Computed values

[HSEsol] Pt2Cu3 (C2/m), neutral Pt monovacancy, 30-atom cell: density of states within about 0.4 eV of the Fermi level = 0.318 states/eV per atom
[r²SCAN] La4HfAs5 (I4), P substituting for As (next to 2 Hf and 4 La), 1 in 15: density of states within about 0.4 eV of the Fermi level = 0.255 states/eV per atom
[GGA-PBEsol] Pd2SbTe3 (P-3), Sb-site Bi, 1 in 6: density of states within about 0.4 eV of the Fermi level = 0.461 states/eV per atom
[GGA-PBEsol] δ′-Ti2N (I41/amd), F substituting for N, 1 in 10: density of states within about 0.4 eV of the Fermi level = 0.526 states/eV per atom
[GGA-PBEsol] Ni8Ge (I4/mmm), neutral Ni monovacancy (next to 1 Ge and 11 Ni), 27-atom cell: density of states within about 0.4 eV of the Fermi level = 1.502 states/eV per atom, net spin moment of the cell = 6.641 μB, largest spin moment on one atom = 0.390 μB
[rVV10] NbIr7 (Fm-3m): density of states within about 0.4 eV of the Fermi level = 0.755 states/eV per atom
[r2SCAN+SOC] YAuSi (P31m), Au-site Ag, 1 in 9: density of states within about 0.4 eV of the Fermi level = 0.183 states/eV per atom
[SOGGA] Sc2Rh4Pt2B (I4/mmm), neutral Rh-on-Pt antisite, 36-atom cell: density of states within about 0.4 eV of the Fermi level = 0.650 states/eV per atom